First-principles data

LAK on r2SCAN geometries predicts that an O atom (bonded to 3 In and 1 Zn at 2.05 to 2.51 Å) in amorphous In-Ga-Zn oxide (In:Ga:Zn = 1:1:2) (defect-free, quenched sample 1) (remark: such values missed their lab check; a learned potential made the glass) has a quadrupole coupling C_Q of ¹⁷O of 2.98 MHz.
r2SCAN meta-GGA gives the Pd adatom on Si-terminated MnP-type PdSi(011) (ideal cut, lowest-energy termination) (remark: not checked against measurements; this ideal face wouldn't be stable in equilibrium) a Vineyard attempt frequency (across [100]) of 16 THz and a magnitude of the saddle's imaginary frequency (across [100]) of 1.3 THz.
RPBE//rev-vdW-DF2 predicts that the reaction H2* → 2 H* on Ir(111) precovered with 15.5 Zn per nm² (1.03 nm² cell) (remark: only an estimate, as no saddle converged; the clean surface's value is doubtful; it binds differently on the clean surface) has an energy of the transition state less that on the clean surface, both relative to the gas of 1.55 eV.
r2SCAN meta-GGA predicts that interstitial Cl in amorphous In-Zn oxide (In:Zn = 1:2) (at a site where it rests at charge -1 as a chloride ion, with Cl bonded to Zn at 2.47 Å, Zn at 2.50 Å, Zn at 2.61 Å, In at 2.65 Å, Fermi level at the conduction band minimum, against ½Cl2) (remark: a learned potential made the glass; not checked against measurements; one site in one model) has a formation energy (charge -1) of -1.10 eV.
HISS + transition-state theory with a kT/h prefactor predicts that a regular Hf-O bond near the interface of orthorhombic Hf0.5Zr0.5O2(100) on amorphous SiO2 (0.2 Å into the orthorhombic Hf0.5Zr0.5O2 from interface 1, total charge 0, reaction: Hf-O + H2 → Hf-H + H-O) (remark: one path at one site in one model; not checked against measurements) has a log10 of the zero-point-corrected forward rate per second (at 125 °C) of -18.3, a log10 of the zero-point-corrected forward rate per second (at 400 °C) of -5.3, a log10 of the zero-point-corrected reverse rate per second (at 125 °C) of -10.4 and a log10 of the zero-point-corrected reverse rate per second (at 400 °C) of -0.6.
scalar-relativistic r2SCAN predicts that an isolated neutral H–V atom pair (lowest electronic state found, the interaction energy over the bare nuclei's repulsion) (remark: not checked against measurements; r2SCAN's free V atom has a configuration that isn't the lowest in CCSD(T)) has a screening function (0.8 Å apart) of 0.0312, a screening function (0.9 Å apart) of 0.0199, a screening function (1 Å apart) of 0.0111, a screening function (1.1 Å apart) of 0.00408, a screening function (1.2 Å apart) of -0.00142 and a screening function (1.3 Å apart) of -0.00567.
r2SCAN+rVV10 gives amorphous SiO2 bearing 4.1 OH per nm², with adsorbed CH4 (coverage 0.69 per nm², intact) (remark: one small patch, and a learned potential made the glass; the surface is metastable, as it has a lower form) a net Bader charge on the adsorbate of 0.02 e and a vacuum level shift on adsorption of -0.02 eV.
HSE06 on r2SCAN geometries gives an O atom (bonded to 1 Ga and 3 Zn; 3.05 Å from the defect) at an O vacancy holding one H (charge +1; as H on metal; the missing O was bonded to 4 Zn; nearest metals Zn at 1.9 Å, Zn at 2.1 Å, Zn at 2.4 Å, Zn at 2.8 Å and Zn at 2.9 Å) in amorphous In-Ga-Zn oxide (In:Ga:Zn = 1:1:4) (remark: such values missed their lab check; a learned potential made the glass) a quadrupole coupling C_Q of ¹⁷O of 3.09 MHz.
PBE0-D3(BJ) predicts that gaseous Ga(NEt2) has a dipole moment of 1.01 D, a HOMO energy of -5.95 eV, a computed HOMO-LUMO gap of 5.00 eV, a zero-point energy of 361.1 kJ/mol, a standard entropy at 298 K of 369 J/(mol K) and a harmonic wavenumber of the strongest infrared band of 2953 cm-1.
r2SCAN-D4//PBE0-D3(BJ) predicts that the gas-phase reaction SiH2(OMe2) → SiH2 + Me2O (remark: not checked against measurements) has a bond dissociation enthalpy at 298 K of 90.9 kJ/mol.
HSE06 hybrid DFT predicts that the Cu_La defect in hexagonal La2O3 (in its lowest form at each charge) (remark: the supercell may bias an open shell's anisotropy; not checked against measurements) has a lowest principal value of the elastic dipole (positive if it expands the crystal) (charge -1, Fermi level at the valence band top) of -6.5 eV, a middle principal value of the elastic dipole (positive if it expands the crystal) (charge -1, Fermi level at the valence band top) of 0.4 eV and a highest principal value of the elastic dipole (positive if it expands the crystal) (charge -1, Fermi level at the valence band top) of 3.1 eV.
rev-vdW-DF2//r2SCAN+rVV10 gives an inhibitor layer of 3-hexyne (bound by hexyne → C6H9* + ½ H2) on clean TiN(100) (1.78 nm² cell) (remark: r2SCAN+rVV10 missed its lab check on layers' densities and losses; its electronic state is in doubt) a saturation coverage (until sites run out or further molecules gain over 0.5 eV less than the first) of 2.8 molecules per nm².